compound; space group; functional; result
TmNi3Ga2; P6/mmm; DFT (r2SCAN); "interband ε2 (3 eV) 11; interband ε2 (5 eV) 7.5"
monoclinic HfNb; P2₁/m; DFT (r2SCAN); "mean Bader basin volume (Hf) 18.8 Å³; mean Bader basin volume (Nb) 21.3 Å³"